Simulation summary

Q: What does DD-r²SCAN give for a nearest-neighbor H_{i}–As_{C} pair in cubic diamond (carbon) (net spin 1 μB at charge +1 and 0 μB at charge 0, in a metastable form at charge +1) (remark: the pair isn't bound at some charges)?
A: The total mass-weighted distortion ΔQ (+1/0) is 1.00 amu^½ Å and the largest shift in atomic position between the relaxed +1 and 0 charge states is 0.10 Å.

Task: estimate the TASK on r²SCAN+rVV10 geometries result for a shorted capacitor of wurtzite Al0.67Sc0.33N (0001) between Ti-ended TiN(111) electrodes (8 cation planes thick, ordered alloy with zigzag chains of the rarer cation, rock-salt TiN strained to fit the film, abrupt single-domain model, with W in place of the metal of the electrode's first plane at its top interface, at the bottom electrode) (remark: the same calculation in r2SCAN+rVV10 missed its lab check; the electrode is strained by up to 5.6%; an electrode reconstructed; includes any change in the interface's bonding).
Answer: switching-induced shift of the electron injection barrier (P away from minus toward the electrode) -1.14 eV

Task: estimate the transition-state theory on r²SCAN+rVV10 result for an isolated Cu adatom at the B-type step (triangular microfacet) on Mg(0001) (remark: this method missed its lab check on barriers; the adatom is metastable, as it's lower once it enters or rearranges the surface).
Answer: jump rate per path over the step edge to the lower terrace at 25 °C 390000 s⁻¹, jump rate per path over the step edge to the lower terrace at 100 °C 9.1e+06 s⁻¹, jump rate per path over the step edge to the lower terrace at 250 °C 3.3e+08 s⁻¹ and jump rate per path over the step edge to the lower terrace at 400 °C 2.4e+09 s⁻¹

Q: What does PBEsol ΔSCF on r²SCAN+rVV10 geometries give for a C atom (in C2H5Zn; bonded to 3 H and C) of reacted ZnEt2 (split into C2H5Zn (on C and Si) and C2H5 (on Si)) on clean 4H-SiC (11-20) (coverage 0.93 per nm²) (remark: not checked against measurements; other products may be lower)?
A: The ΔEB(C 1s) versus C bonded to 3 H and C in ZnEt2 vapour is -0.22 eV.

Task: estimate the PBEsol result for the band of the Si-N stretch of NH2 bonded to Si (mixed with the motion of the slab's own bonds; 4 modes per cell) at the reacting site before the step N-H* + HfCl4 → N-HfCl3* + HCl on β-Si3N4(0001) with surface densities of 6.0 nm⁻² for NH2 and 6.0 nm⁻² for NH (1.5 nm² cell).
Answer: bond length averaged over the stretching bonds 1.732 Å

Q: What does optB88-vdW//rev-vdW-DF2 give for TaCp(NH) adsorbed on N-terminated ε-TaN(10-11) (remark: the same calculation in rev-vdW-DF2 missed its lab check)?
A: The formation energy ΔEf with respect to solid tantalum and gaseous CH4, NH3 and H2 is 2.15 eV.

Task: estimate the r2SCAN result for an In atom (with a share of the trapped electrons; neighbours O at 2.22, 2.23, 2.27, 2.43 and 2.58 Å; nearest metal Ga at 2.88 Å; 1.66 Å from the defect) at an O vacancy (charge 0; the missing O was bonded to 1 In and 2 Ga; nearest metals In at 1.7 Å, Ga at 1.8 Å, Ga at 2.6 Å, Ga at 3.1 Å and In at 3.8 Å) in In-Ga-Zn oxide (amorphous, 3:2:1 metal atomic ratio) (remark: not checked against measurements; a learned potential made the glass; with the core hole its sign may differ).
Answer: In 1s binding energy shift without final-state effects, relative to the In average in the defect-free film 0.74 eV and ΔEB(In 1s, initial state) with respect to the same site in the defect-free cell 0.40 eV

Task: estimate the transition-state theory on r²SCAN+rVV10 with PBEsol's prefactor result for a Mn adatom on Rh(110) (remark: this method missed its lab check on barriers; the slab's magnetism may be an artefact; the prefactor is assumed, and may be tenfold off).
Answer: surface exchange rate per path for the adatom at 25 °C 20 s⁻¹, surface exchange rate per path for the adatom at 100 °C 3300 s⁻¹, surface exchange rate per path for the adatom at 250 °C 1.1e+06 s⁻¹ and surface exchange rate per path for the adatom at 400 °C 2.9e+07 s⁻¹

Q: What does rev-vdW-DF2 give for the reaction ZrCpCl2* → ZrCpCl* + Cl* on Al-terminated D023-ZrAl3(110) (remark: this method missed its lab check)?
A: The ETS − EIS, with the adsorbed reactant as initial state is 0.39 eV.

Task: estimate the HSE06 result for a nearest-neighbor Ti_{Mg}–B_{Mg} pair in magnesium oxide (charge -1, spin 1, about Cs symmetry, nucleus: O with 5 Mg at 1.98 to 2.06 Å, 4.7 Å from the atom with the most spin).
Answer: p-orbital spin population in the atom's PAW sphere 0.004 electrons

Q: What does r²SCAN+rVV10 give for a t-Hf0.5Zr0.5O2 (101) slab in vacuum (P42/nmc, 6 cation layers) (indexed on a 3.6 × 3.6 × 5.2 Å cell, Hf and Zr in alternate planes, bare, doped with 2 Lu for Hf and 1 O vacancy per 45 Å² cell, dopants in the middle layers) (remark: not checked against measurements; the doped film is only metastable)?
A: The mean Δ bond vector, doped vs undoped, cation layer 1 from the surface, symmetrized over both faces is 0.19 Å, the mean Δ bond vector, doped vs undoped, cation layer 2 from the surface, symmetrized over both faces is 0.27 Å and the mean Δ bond vector, doped vs undoped, cation layer 3 from the surface, symmetrized over both faces is 0.21 Å.

Q: What does r²SCAN+rVV10 give for the band of the C-C stretch of CH2 bonded to C and N (mixed with the Si-O stretch of OH bonded to Si; one mode per cell) at the reacting site after the step O-H* + SiMe3(NC4H8) → O-SiMe2(NC4H8)* + CH4 on amorphous SiO2 with a surface OH density of 4.1 nm⁻² (1.5 nm² cell) (remark: one small patch, and a learned potential made the glass; the product may have lower forms)?
A: The bond length averaged over the stretching bonds is 1.522 Å, the Cartesian interatomic force constant along the bond is 17.1 eV/Å² and the portion of the band attributable to the stated motion is 19 %.

Q: What does LAK on r²SCAN geometries give for a Ga atom (bonded to 5 O; to 4 O without the defect; 3.86 Å from the defect) at interstitial H (charge -1; as a hydroxyl; nearest metals Ga at 2.5 Å, Zn at 2.6 Å, Zn at 2.7 Å, Ga at 2.7 Å and Ga at 3.6 Å) in amorphous Ga-Zn oxide (Ga:Zn = 1:1) (remark: such values missed their lab check; a learned potential made the glass; metals trap two of the electrons; includes a lasting rearrangement of the glass)?
A: The ⁷¹Ga quadrupole coupling constant (C_Q) is 18.4 MHz.

Q: What does B2GP-PLYP-D3(BJ)//ωB97X-D3(BJ) give for the gas-phase ion-pair formation e⁻ + ZrCl3(dmae) → ZrCl2(dmae)⁺ + Cl⁻ + e⁻ (dmae: 2-dimethylaminoethoxo) (remark: not checked against measurements)?
A: The 0 K thermochemical limit for the reaction is 7.09 eV.

Task: estimate the HSE06 ΔSCF result for an Al atom (bonded to 4 O at 1.74 to 1.83 Å; 2.7 Å from the defect's centre; 2.7 Å into the amorphous Al2O3 from the interface) at an O vacancy with added 2 H (charge +4; 0.4 Å into the amorphous Al2O3 from the interface) in a stack of amorphous InGa3Zn2O8 capped with amorphous Al2O3 (remark: atoms' shifts narrowly missed their lab check; one small model of the interface; includes a wider rearrangement of the stack; an unsure alignment; the passivant doesn't stay bonded at the defect; the frozen core made Al's shifts 12% off in test molecules).
Answer: Al 2p BE shift vs. the same atom without the defect 1.66 eV

Task: estimate the r2SCAN result for zinc diffusion via vacancies in diniobium nitride in P-31m, No. 162 (on Nb's site, paired with a vacancy of Nb) (remark: not checked against measurements; activation energies built on it missed their lab check).
Answer: migration barrier within the (001) plane 3.07 eV, upper bound on the migration barrier for three-dimensional diffusion 3.43 eV and peak energy of the highest impurity–vacancy exchange step, measured from the most strongly bound impurity–vacancy pair 0.45 eV